Simulation summary

Q: What does DFT (r2SCAN) give for orthorhombic PtIrNiMn in Pmmm (at the lattice parameters of VNiIrPt)?
A: The net spin moment is 1.13 μB/atom.

Q: What does DFT (PBEsol) give for tetragonal Cu2PtMn in I4/mmm (uniaxial [110] strain of +4.5%)?
A: The net spin moment is 1.02 μB/atom.

Task: estimate the rVV10 result for rhombohedral manganese disulfide in R-3m (biaxial ε∥ = +1.2%, (0001) plane).
Answer: net spin moment 0.99 μB/atom

Task: estimate the GAM result for ScCo3C in Pm-3m (on the lattice of ScRh3C).
Answer: net spin moment 0.75 μB/atom